DFT results

DFT (r2SCAN) gives the Hf3Si2As4 (001) surface in Pmmn, no. 59 (slab: large) a hydrogen adsorption energy calculated with the r²SCAN functional of -0.45 eV.